Crystal; Space group; Case; Method; Result
Mg14SiBi; Amm2; +0.75% biaxial strain in the (001) plane; PET-OMAD-S (machine-learned potential); "energy relative to the unstrained cell 0.536 meV/atom; mean in-plane stress, positive in tension 0.519 GPa"
GaVC2; P3m1; -2.25% uniaxial strain along [0001]; MACE-MPA-0+D3(BJ) (machine-learned potential); "energy relative to the unstrained cell 3.370 meV/atom; uniaxial stress, positive in tension -4.062 GPa"